First-principles data

DFT-HSE06 run on anti-K2NiF4-type Bi₂Ca₄O finished: calculated E_g = 1.42 eV